Simulation summary

Task: estimate the r2SCAN ΔSCF result for an O atom (bonded to 2 Al at 1.79 to 1.93 Å and 2 W at 2.25 to 2.27 Å; 1.9 Å into the amorphous Al2O3 from the electrode's outer plane) in a stack of amorphous Al2O3 sandwiched between W(110) electrodes with 6.2 additional O atoms/nm² (remark: atoms' shifts narrowly missed their lab check; one small model of the interface; the stack has a lower, rebuilt form; the shift's zero is unsure by a few tenths of an eV).
Answer: O 1s core-level shift with respect to the mean binding energy in a-Al2O3 3–5.5 Å from the metal -0.93 eV